DFT-r2SCAN predicts that BaRh2Sb2 in #139 has an atomic volume of 25 Å³ per atom.
r2SCAN+D3(BJ) predicts that MgHgPt3Si in R3m has an atomic volume of 16 Å³ per atom.
GFN1-xTB (tight binding) gives Al5As4P in #166 (+2.4% uniaxial strain along [0001]) an atomic volume of 17 Å³ per atom.
DFT-HSE06 predicts that PbHg2S2Se in Cmc21 has an atomic volume of 30 Å³ per atom.